Computed values

formula  space group  functional  largest zero-frequency second-harmonic coefficient d for co-polarized fields [pm/V]  static Kurtz–Perry effective NLO coefficient dKP [pm/V]
LiHgTaS₄  I4̄, #82  r²SCAN, static, by perturbation theory  48.86  35.76
YBe₂(BO₃)₂(OH)  C2, #5  r²SCAN, static, by perturbation theory  2.27  1.45